Simulation summary

At the hybrid DFT (HSE06) level, a tantalum-on-hafnium substitution in ferroelectric orthorhombic hafnium dioxide (charge -2, spin 1/2, about C1 symmetry, nucleus: Hf with 7 O at 2.04 to 2.24 Å, 3.38 Å from the atom with the most spin) (remark: hardly checked against measurements for such a metal; this charge is never the stable one; the electron may be partly the host's own; the isotropic part lacks core polarization) shows an isotropic component of the ¹⁷⁷Hf hyperfine tensor of 27.0 MHz and a dipolar ¹⁷⁷Hf hyperfine coupling constant T (A∥ = a_iso + 2T) of -0.68 MHz.